DFT results

Crystal; Space group; System; Method; Bulk modulus [GPa]
ordered Sn2Si2H3Cl5; P-1; -; rVV10; 8
Al3Rh4Sc; R-3m; at the lattice parameters of ScRh4Ga3; MACE-MPA-0 (machine-learned potential); 168